Si(100)-2×1:Cl, with a single Cl on every dimer atom, reaction Cl* + aniline → NHPh* + HCl, 1.18 nm² cell, gas at 10 Pa by transition-state theory on optB88-vdW//r²SCAN+rVV10 (remark: r2SCAN+rVV10 missed its lab check on sticking probabilities; the saddle may be that of another motion) → log10 of the net rate per site in s⁻¹, ignoring competing reactions (150 °C) -5.1, log10 of the net rate per site in s⁻¹, ignoring competing reactions (250 °C) -4.4, log10 of the net rate per site in s⁻¹, ignoring competing reactions (350 °C) -3.8, log10 of the net rate per site in s⁻¹, ignoring competing reactions (450 °C) -3.4
W (110), bare, reaction WCl5 → WCl4* + Cl* at a full inhibitor layer of acetylacetone (enol) (bound by Hacac → C5H7O2* + ½ H2; 2.7 per nm²), less one molecule per cell,, 1.48 nm² cell, gas at 10 Pa by transition-state theory on optB88-vdW//r²SCAN+rVV10 (remark: not checked against measurements; the product can fall back, so it assumes a further step that takes 1 s; with estimated vibrations) → log10 of the net rate per site in s⁻¹, ignoring competing reactions (250 °C) -2.7, log10 of the net rate per site in s⁻¹, ignoring competing reactions (400 °C) -2.1, log10 of the net rate per site in s⁻¹, ignoring competing reactions (550 °C) -1.7
AlN(0001), with NH2 on three in four of the top Al atoms and NH3 on the rest, reaction N-H* + HfCp2Me2 → N-Hf(C5H5)2Me* + CH4 (HfCp2Me2 = bis(cyclopentadienyl)dimethylhafnium), 1.00 nm² cell, gas at 10 Pa by transition-state theory on HSE06-D3(BJ)//r²SCAN+rVV10 (remark: r2SCAN+rVV10 missed its lab check on sticking probabilities; a higher saddle may lie on the way; an approximate top, which may be no true saddle; the polar slab has an unscreened field; the saddle may be that of another motion; with estimated vibrations) → log10 of the net rate per site in s⁻¹, ignoring competing reactions (150 °C) -21.3, log10 of the net rate per site in s⁻¹, ignoring competing reactions (250 °C) -17.6, log10 of the net rate per site in s⁻¹, ignoring competing reactions (350 °C) -14.9, log10 of the net rate per site in s⁻¹, ignoring competing reactions (450 °C) -13.0
methylated a-SiO2 (SiOCH model) with 2.8 Si-CH3 and 1.4 OH per nm², reaction [C5H9O2]* + Ru(tmm)(CO)3 → [C5H9O2]Ru(tmm)(CO)2* + CO (Ru(tmm)(CO)3 = tricarbonyl(trimethylenemethane)ruthenium) at a full inhibitor layer of pivalic acid (bound by tBuCOOH + OH* → C5H9O2* + H2O; 0.7 per nm²), 1.45 nm² cell, gas at 10 Pa by transition-state theory on optB88-vdW//r²SCAN+rVV10 (remark: not checked against measurements; an unconfirmed saddle; one patch of a glass that a learned potential made; the slab may have a lower form; with estimated vibrations) → log10 of the net rate per site in s⁻¹, ignoring competing reactions (150 °C) -16.4, log10 of the net rate per site in s⁻¹, ignoring competing reactions (250 °C) -13.4, log10 of the net rate per site in s⁻¹, ignoring competing reactions (350 °C) -11.3
amorphous HfO2 surface with an OH density of 6.7 nm⁻², reaction O-H* + SiMe3(NMe2) → O-SiMe3* + HNMe2 (SiMe3(NMe2) = (dimethylamino)trimethylsilane), 1.19 nm² cell, gas at 10 Pa by transition-state theory on rev-vdW-DF2//r²SCAN+rVV10 (remark: this method missed its lab check on sticking probabilities; one patch of a glass that a learned potential made; other bonds change too) → log10 of the net rate per site in s⁻¹, ignoring competing reactions (150 °C) -1.4, log10 of the net rate per site in s⁻¹, ignoring competing reactions (250 °C) -1.8, log10 of the net rate per site in s⁻¹, ignoring competing reactions (350 °C) -2.0, log10 of the net rate per site in s⁻¹, ignoring competing reactions (450 °C) -2.2
Ru (0001), bare, reaction [C4H10O3P]H* + RuCp2 → [C4H10O3P]Ru(C5H5)* + CpH (RuCp2 = bis(cyclopentadienyl)ruthenium) at a full inhibitor layer of butylphosphonic acid (bound by BuPO3H2 → PC4H10O3* + ½ H2; 5.7 per nm²), less one molecule per cell,, 1.57 nm² cell, gas at 10 Pa by transition-state theory on r²SCAN+rVV10 (remark: not checked against measurements; from a constrained structure, not a true saddle; the final products' energy is unknown; the reference layer relaxed to a lower form; with estimated vibrations) → log10 of the net rate per site in s⁻¹, ignoring competing reactions (150 °C) -32.8, log10 of the net rate per site in s⁻¹, ignoring competing reactions (250 °C) -26.6, log10 of the net rate per site in s⁻¹, ignoring competing reactions (350 °C) -22.4
amorphous Si3N4 surface with 4.3 NH2 nm⁻² and 4.3 NH nm⁻², reaction NH2* + phenol → OPh* + NH3, 1.16 nm² cell, gas at 10 Pa by transition-state theory on ωB97M-V//r²SCAN+rVV10 (remark: r2SCAN+rVV10 missed its lab check on sticking probabilities; its edge-sharing tetrahedra may be unusually reactive; one patch of a glass that a learned potential made; the slab has a lower form; with estimated vibrations) → log10 of the net rate per site in s⁻¹, ignoring competing reactions (150 °C) -4.4, log10 of the net rate per site in s⁻¹, ignoring competing reactions (250 °C) -3.8, log10 of the net rate per site in s⁻¹, ignoring competing reactions (350 °C) -3.4, log10 of the net rate per site in s⁻¹, ignoring competing reactions (450 °C) -3.1
model native oxide of W: a-WO3, 4.1 OH nm⁻², reaction HfCp(OMe)3 → Hf(C5H5)(OMe)2* + OMe* (HfCp(OMe)3 = (cyclopentadienyl)trimethoxohafnium), 1.46 nm² cell, gas at 10 Pa by transition-state theory on HSE06-D3(BJ)//r²SCAN+rVV10 (remark: r2SCAN+rVV10 missed its lab check on sticking probabilities; a lower path may exist; a structure isn't fully relaxed; one patch of a glass that a learned potential made; other bonds change too; the adsorbed molecule has a nearly broken bond; the product can fall back, so it assumes a further step that takes 1 s; with estimated vibrations) → log10 of the net rate per site in s⁻¹, ignoring competing reactions (150 °C) -3.1, log10 of the net rate per site in s⁻¹, ignoring competing reactions (250 °C) -6.0, log10 of the net rate per site in s⁻¹, ignoring competing reactions (350 °C) -8.1, log10 of the net rate per site in s⁻¹, ignoring competing reactions (450 °C) -9.6
bare Si0.5Ge0.5(100), with buckled dimers (p(2×2)), reaction BCl3 → BCl2* + Cl*, 1.22 nm² cell, gas at 10 Pa by transition-state theory on optB88-vdW//r²SCAN+rVV10 (remark: r2SCAN+rVV10 missed its lab check on sticking probabilities; no saddle was found; one random arrangement of the alloy; the product can fall back, so it assumes a further step that takes 1 s) → log10 of the net rate per site in s⁻¹, ignoring competing reactions (150 °C) 4.4, log10 of the net rate per site in s⁻¹, ignoring competing reactions (250 °C) 3.9, log10 of the net rate per site in s⁻¹, ignoring competing reactions (350 °C) 1.6, log10 of the net rate per site in s⁻¹, ignoring competing reactions (450 °C) -0.2
amorphous Al2O3 surface with an OH density of 7.2 nm⁻², reaction O-H* + Hf(NMe2)4 → O-Hf(NMe2)3* + HNMe2 (Hf(NMe2)4 = tetrakis(dimethylamido)hafnium) at a full inhibitor layer of ethanol (bound by EtOH + OH* → C2H5O* + H2O; 5.4 per nm²), less one molecule per cell,, 1.11 nm² cell, gas at 10 Pa by transition-state theory on r²SCAN+rVV10 (remark: not checked against measurements; from a constrained structure, not a true saddle; one patch of a glass that a learned potential made; the slab has a lower form; with estimated vibrations) → log10 of the net rate per site in s⁻¹, ignoring competing reactions (150 °C) -13.3, log10 of the net rate per site in s⁻¹, ignoring competing reactions (250 °C) -11.8, log10 of the net rate per site in s⁻¹, ignoring competing reactions (350 °C) -10.8
Pt (111), bare, reaction MoO2Cl2 → MoO2Cl* + Cl* at a full inhibitor layer of (dimethylamino)trimethylsilane (bound by SiMe3(NMe2) → SiC5H14N* + ½ H2; 1.8 per nm²), less one molecule per cell,, 1.67 nm² cell, gas at 10 Pa by transition-state theory on rev-vdW-DF2//r²SCAN+rVV10 (remark: not checked against measurements; an unconfirmed saddle; the product can fall back, so it assumes a further step that takes 1 s; with estimated vibrations) → log10 of the net rate per site in s⁻¹, ignoring competing reactions (250 °C) 2.9, log10 of the net rate per site in s⁻¹, ignoring competing reactions (400 °C) -0.7, log10 of the net rate per site in s⁻¹, ignoring competing reactions (550 °C) -2.9
amorphous Ta2O5 surface with an OH density of 4.7 nm⁻², reaction MoCl5 → MoCl4* + Cl* at a full inhibitor layer of acetylacetone (enol) (bound by Hacac + OH* → C5H7O2* + H2O; 3.1 per nm²), 1.27 nm² cell, gas at 10 Pa by transition-state theory on r²SCAN+rVV10 (remark: not checked against measurements; a product has no bond to the surface, and might desorb; a surface atom is drawn up, over an unknown barrier; from a constrained structure, not a true saddle; one patch of a glass that a learned potential made; other bonds change too; the product can fall back, so it assumes a further step that takes 1 s; the slab has a lower form; with estimated vibrations) → log10 of the net rate per site in s⁻¹, ignoring competing reactions (250 °C) 3.8, log10 of the net rate per site in s⁻¹, ignoring competing reactions (400 °C) 3.1, log10 of the net rate per site in s⁻¹, ignoring competing reactions (550 °C) 1.4
hydroxylated monoclinic ZrO2(-111), with 4.5 bridging OH per nm², reaction O-H* + Ru(tmm)(CO)3 → O-Ru(CO)3(tmm·H)* (Ru(tmm)(CO)3 = tricarbonyl(trimethylenemethane)ruthenium) at a full inhibitor layer of bis(dimethylamino)dimethylsilane (bound by SiMe2(NMe2)2 + H* → SiC4H12N* + C2H7N; 2.3 per nm²), less one molecule per cell,, 1.33 nm² cell, gas at 10 Pa by transition-state theory on HSE06-D3(BJ)//r²SCAN+rVV10 (remark: not checked against measurements; the product can fall back, so it assumes a further step that takes 1 s; with estimated vibrations) → log10 of the net rate per site in s⁻¹, ignoring competing reactions (150 °C) -10.4, log10 of the net rate per site in s⁻¹, ignoring competing reactions (250 °C) -11.0, log10 of the net rate per site in s⁻¹, ignoring competing reactions (350 °C) -11.4
Cu2O(100) with 5.6 bridging OH/nm² (model of native copper oxide), reaction O-H* + SiMe2(NMe2)2 → O-SiMe2(NMe2)* + HNMe2 (SiMe2(NMe2)2 = bis(dimethylamino)dimethylsilane), 1.43 nm² cell, gas at 10 Pa by transition-state theory on r²SCAN+rVV10 (remark: this method missed its lab check on sticking probabilities) → log10 of the net rate per site in s⁻¹, ignoring competing reactions (150 °C) -1.7, log10 of the net rate per site in s⁻¹, ignoring competing reactions (250 °C) -1.9, log10 of the net rate per site in s⁻¹, ignoring competing reactions (350 °C) -2.1, log10 of the net rate per site in s⁻¹, ignoring competing reactions (450 °C) -2.2
bare C54-TiSi2(001), reaction Ru(tmm)(CO)3 → Ru(tmm)(CO)2* + CO* (Ru(tmm)(CO)3 = tricarbonyl(trimethylenemethane)ruthenium) at a full inhibitor layer of pyridine (bound by pyridine → C5H4N* + H*; 3.8 per nm²), 1.57 nm² cell, gas at 10 Pa by transition-state theory on r²SCAN+rVV10 (remark: not checked against measurements; from a constrained structure, not a true saddle; the slab has a lower form; the top may be a constrained point on the way into the layer; with estimated vibrations) → log10 of the net rate per site in s⁻¹, ignoring competing reactions (150 °C) -23.8, log10 of the net rate per site in s⁻¹, ignoring competing reactions (250 °C) -19.7, log10 of the net rate per site in s⁻¹, ignoring competing reactions (350 °C) -16.8
pristine TiN(100), reaction WCl5 → WCl4* + Cl* at a full inhibitor layer of butanethiol (bound by BuSH → C4H9S* + ½ H2; 5.6 per nm²), 1.78 nm² cell, gas at 10 Pa by transition-state theory on rev-vdW-DF2//r²SCAN+rVV10 (remark: not checked against measurements; from a constrained structure, not a true saddle; other bonds change too; the inhibitors move aside, over an unknown barrier; the product can fall back, so it assumes a further step that takes 1 s; the reference layer relaxed to a lower form; the top may be a constrained point on the way into the layer; with estimated vibrations) → log10 of the net rate per site in s⁻¹, ignoring competing reactions (250 °C) -27.2, log10 of the net rate per site in s⁻¹, ignoring competing reactions (400 °C) -24.4, log10 of the net rate per site in s⁻¹, ignoring competing reactions (550 °C) -22.7
Mo (110), bare, reaction Ru(EtCp)2 → C14H17Ru* + H* (by C-H scission; Ru(EtCp)2 = bis(ethylcyclopentadienyl)ruthenium) at a full inhibitor layer of aniline (bound by aniline → C6H6N* + ½ H2; 2.6 per nm²), 1.54 nm² cell, gas at 10 Pa by transition-state theory on rev-vdW-DF2//r²SCAN+rVV10 (remark: not checked against measurements; a product has no bond to the surface, and might desorb; an unconfirmed saddle; assumes that the H is carried off; other bonds change too; with estimated vibrations) → log10 of the net rate per site in s⁻¹, ignoring competing reactions (150 °C) -21.1, log10 of the net rate per site in s⁻¹, ignoring competing reactions (250 °C) -17.4, log10 of the net rate per site in s⁻¹, ignoring competing reactions (350 °C) -14.8
Co (0001), bare, reaction HfCl4 → HfCl3* + Cl*, 0.84 nm² cell, gas at 10 Pa by transition-state theory on rev-vdW-DF2//r²SCAN+rVV10 (remark: this method missed its lab check on sticking probabilities; the product can fall back, so it assumes a further step that takes 1 s) → log10 of the net rate per site in s⁻¹, ignoring competing reactions (150 °C) 0.2, log10 of the net rate per site in s⁻¹, ignoring competing reactions (250 °C) 0.2, log10 of the net rate per site in s⁻¹, ignoring competing reactions (350 °C) 0.2, log10 of the net rate per site in s⁻¹, ignoring competing reactions (450 °C) -0.3
Cu (111), bare, reaction [C6H6N]* + Hf(OtBu)4 → OtBu* + [C6H6N]Hf(OtBu)3 (Hf(OtBu)4 = tetrakis(tert-butoxo)hafnium) at a full inhibitor layer of aniline (bound by aniline → C6H6N* + ½ H2; 5.4 per nm²), less one molecule per cell,, 1.48 nm² cell, gas at 10 Pa by transition-state theory on r²SCAN+rVV10 (remark: not checked against measurements; a higher saddle may lie on the way; a surface atom is drawn up, over an unknown barrier; an inhibitor lifts off the surface, over an unknown barrier; an unconfirmed saddle; with estimated vibrations) → log10 of the net rate per site in s⁻¹, ignoring competing reactions (150 °C) -31.5, log10 of the net rate per site in s⁻¹, ignoring competing reactions (250 °C) -26.3, log10 of the net rate per site in s⁻¹, ignoring competing reactions (350 °C) -22.8